Simulation summary

compound & system & functional & remark & heat of reaction ΔH at 298 K [kJ mol⁻¹] \\
\hline
gas-phase abstraction Cu(acac)2 + CH3 → Cu(CH3C(O)CHC(CH2)O)(acac) + CH4 & acac: acetylacetonate & r²SCAN-D4//ωB97X-D3(BJ) & the same calculation in ωB97M-V missed its lab check on transition metals' reaction enthalpies & -47.6 \\